First-principles data

nitrogen substituting for oxygen in amorphous indium gallium zinc oxide (In:Ga:Zn = 2:3:1), on the oxygen site formerly bound to gallium at 1.86 Å, zinc at 2.05 Å and indium at 2.10 and 2.30 Å / DD-PBE0 (remark: a learned potential made the glass; not checked against measurements, and a related check on crystals missed; one site in one model) / incorporation energy of ½N₂ into the O vacancy (initial charge 0, final charge -1, Fermi energy at the CBM, negative if exothermic): -0.04 eV / incorporation energy of ½N₂ into the O vacancy (initial charge +2, final charge -1, Fermi energy at the CBM, negative if exothermic): -0.22 eV
gas-phase reaction GaF3(CO) → GaF3 + CO / PBE0-D3(BJ) / Ga-C bond length to the leaving ligand in the reactant: 2.270 Å / Wiberg-Mayer bond order to the leaving group (total): 0.42 / reciprocal of the compliance constant of the bond that breaks: 49 N/m / net charge on the dissociating ligand in the undissociated reactant from Bader analysis: 0.10 e / electronic dissociation energy with fragments kept at their geometries in the reactant: 64 kJ mol⁻¹
the gas-phase reaction B(NMe2) → B + NMe2 / PBE0-D3(BJ) / B-N bond length to the leaving ligand in the reactant: 1.371 Å / Wiberg-Mayer bond order to the leaving group (total): 1.47 / reciprocal of the compliance constant of the bond that breaks: 667 N/m / net charge on the dissociating ligand in the undissociated reactant from Bader analysis: -0.76 e / electronic dissociation energy with fragments kept at their geometries in the reactant: 516 kJ mol⁻¹
the reaction cyclo[CH(O)CHCH2CHCHCH]* → cyclo[CCH(O)CHCH2CHCH]* + H* on Ir(211) / optB88-vdW//rev-vdW-DF2 (remark: not checked against measurements) / surface reaction energy ΔE, each adsorbate in its own cell: 0.22 eV
a-Si₃N₄ with an areal density of 4.3 per nm² for NH₂ and 4.3 per nm² for NH, reaction Ru(dmbd)(CO)3 → Ru(dmbd)(CO)2* + CO (Ru(dmbd)(CO)3 = tricarbonyl(2,3-dimethylbutadiene)ruthenium) at a full inhibitor layer of acetic acid (bound by AcOH + NH2* → C2H3O2* + NH3; 4.3 per nm²), 1.16 nm² surface unit cell / HSE06-D3(BJ)//r2SCAN+rVV10 (remark: not checked against measurements; its edge-sharing tetrahedra may be unusually reactive; one patch of a glass that a learned potential made; the slab has a lower form) / net reaction energy with reactants and products at infinite separation: 1.93 eV
amorphous In-Zn oxide (In:Zn = 1:2), O atom (bonded to 1 In and 3 Zn; 3.61 Å from the defect) at an O vacancy (charge 0; the missing O was bonded to 2 In and 2 Zn; nearest metals In at 2.0 Å, Zn at 2.0 Å, Zn at 2.1 Å, In at 2.4 Å and Zn at 3.4 Å) / r2SCAN (remark: such values missed their lab check; a learned potential made the glass; it may ionize in a larger cell) / ¹⁷O QCC (C_Q): 2.77 MHz / η (EFG): 0.15
loss of I⁻ from TaI₅ on gas-phase electron attachment to leave neutral TaI₄ / B2GP-PLYP-D3(BJ)//ωB97X-D3(BJ) (remark: not checked against measurements) / thermodynamic energy threshold E_thr at 0 K: -0.65 eV
amorphous Al₂O₃ surface at a coverage of 7.2 OH per nm², O atom (bonded to C and Al, and to Al of the surface) of intact adsorbed AlMe2(OiPr), adsorption density 0.90 nm⁻² / r2SCAN on r2SCAN+rVV10 geometries (remark: one small patch, and a learned potential made the glass; the surface is metastable, as it has a lower form; a bond of the surface opens) / ground-state partial charge on O from Bader analysis: -1.43 e / Q_Bader of O (final state, incl. core-hole charge): -0.83 e / gain in QTAIM electron population of the adsorbate due to the core hole (exaggerates the charge transfer): 0.12
unmodified molybdenum (110), ordered monolayer of the phosphonic acid C11H23O3P (R-PO(OH)2 → RPO3H* + ½ H2, R = undec-10-enyl), packing density 3.58 molecules/nm², 1 per supercell / BEEF-vdW on rev-vdW-DF2 geometries (remark: this kind of calculation missed its lab check; such changes were mostly too negative) / WF shift vs. uncoated substrate: -1.47 eV
[Zn(C₂O₄)(H₂O)₄](aq), octahedral, singlet, ligand bound by 2 carboxyl O; ligand, in any protonation state: oxalate / B3LYP-D4/C-PCM with no outer waters / bond distance between the zinc centre and the carboxyl O donor atom: 2.068 Å / distance from Zn to the nearest coordinated water oxygen: 2.134 Å / Zn–H2O bond length (max): 2.180 Å
substitutional As on the In site in freestanding InSe monolayer / HSE06 / stable charge state at midgap Fermi level: 0.00 e / stable charge state, max.: 2 e / lowest stable charge state: 0.00 e
hydroxylated α-cristobalite SiO₂(101) with 4.9 single silanols per nm², etch step (*O)2SiF2 + H(g) → (*O)SiHF2 + *O• (H• breaking the Si-O back bond, from the Si side; once the site has reacted with 1 HF), surface unit cell of 1.63 nm² / HSE06-D3(BJ)//r2SCAN+rVV10 with a CCSD(T) cluster correction (remark: this method missed its lab check on barriers; semilocal DFT tends to lower or remove radicals' barriers) / activation energy from the adsorbed state: 2.92 eV / transition-state energy vs. reactants at infinite separation: 2.89 eV / reverse activation barrier, Ea,rev: 0.93 eV / maximum energy climb along the reaction path, from any state to a later one: 2.92 eV